Calculated properties

reaction TaCp(CO)4(g) + 2/3 Si3H8(g) → TaSi2(s) + 5/2 C2H4(g) + 4 CO(g) + 1/6 H2(g)
functional: ωB97M-V with measured sublimation enthalpies and rev-vdW-DF2's formation energy of the solid
remark: this method missed its lab check
reaction enthalpy ΔH at T = 298 K: 0.04 eV

deposition of solid Mo from gaseous Mo(CH2CHCHCH2)3 and N2O by Mo(CH2CHCHCH2)3 + 24 N2O → Mo + 12 CO2 + 9 H2 + 24 N2, with all other species gaseous
functional: ωB97M-V with measured sublimation enthalpies
remark: this method missed its lab check
reaction enthalpy ΔH at T = 298 K: -74.12 eV

reaction Ni(dmap)2(g) → Ni(s) + 2 CH3N(CH3)CH2C(CH3)O(g) + H2(g), dmap: 1-dimethylamino-2-propoxide
functional: ωB97M-V with measured sublimation enthalpies
remark: this method missed its lab check
reaction enthalpy ΔH at T = 298 K: 0.66 eV

reaction Rh(cod)Cp(g) + 69/4 O2(g) → Rh(s) + 13 CO2(g) + 17/2 H2O(g), cod: 1,5-cyclooctadiene
functional: ωB97M-V with measured sublimation enthalpies
remark: this method missed its lab check
reaction enthalpy ΔH at T = 298 K: -75.16 eV

reaction Pt(CH2CHCH2)2(g) + SiH4(g) → PtSi(s) + 2 CH3CHCH2(g) + H2(g)
functional: ωB97M-V with measured sublimation enthalpies and rev-vdW-DF2's formation energy of the solid
remark: this method missed its lab check
reaction enthalpy ΔH at T = 298 K: -3.78 eV

reaction 1/2 [IrCl3]2(g) + 3/2 H2(g) → Ir(s) + 3 HCl(g)
functional: ωB97M(2) with measured sublimation enthalpies
remark: the same calculation in ωB97M-V missed its lab check
reaction enthalpy ΔH at T = 298 K: -1.93 eV

reaction Ru(dmpd)2(g) + 3/2 (CH3)3CNH2(g) → Ru(s) + 37/4 C2H4(g) + 3/2 HCN(g), dmpd: 2,4-dimethylpentadienyl
functional: ωB97M(2) with measured sublimation enthalpies
remark: the same calculation in ωB97M-V missed its lab check
reaction enthalpy ΔH at T = 298 K: 8.25 eV

the reaction 8 Al(CH3CH(CH2)CH3)3(g) + RuCl2(CO)3(g) → RuAl6(s) + 2 AlCl(g) + 12 CH3CH(CH3)CH3(g) + 12 CH3C(CH2)CH3(g) + 3 CO(g)
functional: ωB97M(2) with measured sublimation enthalpies and rev-vdW-DF2's formation energy of the solid
remark: the same calculation in ωB97M-V missed its lab check
reaction enthalpy ΔH at T = 298 K: 0.73 eV

reaction Co(acac)3(g) + SiH3CH3(g) → CoSi(s) + 13/5 CH2CCHCCH(g) + 3 CO2(g) + 83/10 H2(g), acac: acetylacetonate
functional: ωB97M-V with measured sublimation enthalpies and rev-vdW-DF2's formation energy of the solid
remark: this method missed its lab check
reaction enthalpy ΔH at T = 298 K: 11.11 eV

reaction Sc(acac)3(g) + 3 [Al(N(CH3)2)3]2(g) → Al3Sc(s) + 3 Al(N(CH3)2)2(acac)(g) + 12 CH3NCH2(g) + 6 H2(g), acac: acetylacetonate
functional: ωB97M(2) with measured sublimation enthalpies and rev-vdW-DF2's formation energy of the solid
remark: the same calculation in ωB97M-V missed its lab check
reaction enthalpy ΔH at T = 298 K: 21.51 eV

reaction 3 Ir(acac)3(g) + 7/2 H2(g) + 5 SiH4(g) → Ir3Si5(s) + 9 CH3CHCH2(g) + 9 CH2CO(g) + 9 H2O(g), acac: acetylacetonate
functional: ωB97M-V with measured sublimation enthalpies and rev-vdW-DF2's formation energy of the solid
remark: this method missed its lab check
reaction enthalpy ΔH at T = 298 K: 1.81 eV

reaction 3 Rh(CH2CHCH2)3(g) + 2 Si2H6(g) → Rh3Si4(s) + 9 CH3CHCH2(g) + 3/2 H2(g)
functional: ωB97M-V with measured sublimation enthalpies and rev-vdW-DF2's formation energy of the solid
remark: this method missed its lab check
reaction enthalpy ΔH at T = 298 K: -13.50 eV

reaction NbCl5(g) + 13/8 Si2H6(g) → NbSi2(s) + 5/4 SiCl4(g) + 39/8 H2(g)
functional: ωB97M(2) with measured sublimation enthalpies and rev-vdW-DF2's formation energy of the solid
remark: the same calculation in ωB97M-V missed its lab check
reaction enthalpy ΔH at T = 298 K: -3.71 eV

reaction Co(EtCp)2(g) + 2 Al(CH3)2Cl(g) + 11/2 H2(g) → CoAl(s) + Al(CH3)Cl2(g) + 7 C2H4(g) + 2 CH3(g) + CH4(g)
functional: ωB97M-V with measured sublimation enthalpies and rev-vdW-DF2's formation energy of the solid
remark: this method missed its lab check
reaction enthalpy ΔH at T = 298 K: 3.42 eV

the reaction [RuF5]2(g) + 11/2 SiH3N(CH3)2(g) → Ru2Si3(s) + 5/2 SiF4(g) + 11/2 CH3NCH2(g) + 11 H2(g)
functional: ωB97M-V with measured sublimation enthalpies and rev-vdW-DF2's formation energy of the solid
remark: this method missed its lab check
reaction enthalpy ΔH at T = 298 K: -18.73 eV

reaction Mo(C6H6)2(g) + 2 SiH2I2(g) → MoSi2(s) + 2 C6H6(g) + 4 HI(g), per Mo(C6H6)2 consumed
functional: CCSD(T) with measured sublimation enthalpies and rev-vdW-DF2's formation energy of the solid
reaction enthalpy ΔH at T = 298 K: -1.06 eV

reaction 2 TaCl5(g) + 13/2 [AlH(CH3)2]2(g) → Ta2Al(s) + 5 Al(CH3)3(g) + 4 Al(CH3)2Cl(g) + 3 Al(CH3)Cl2(g) + 13/2 H2(g)
functional: CCSD(T) with measured sublimation enthalpies and rev-vdW-DF2's formation energy of the solid
reaction enthalpy ΔH at T = 298 K: -1.41 eV

reaction 13/4 [AlCl3]2(g) + TiI4(g) + 13/2 H2(g) → Al3Ti(s) + 13/4 AlCl2I(g) + 1/4 AlI3(g) + 13 HCl(g)
functional: ωB97M-V with measured sublimation enthalpies and rev-vdW-DF2's formation energy of the solid
remark: this method missed its lab check
reaction enthalpy ΔH at T = 298 K: 15.79 eV

Rh(CH2CHCH2)3(g) + Al(CH3)3(g) → RhAl(s) + 2 CH3CHCH2(g) + 3 C2H4(g)
functional: ωB97M(2) with measured sublimation enthalpies and rev-vdW-DF2's formation energy of the solid
remark: the same calculation in ωB97M-V missed its lab check
reaction enthalpy ΔH at T = 298 K: -1.68 eV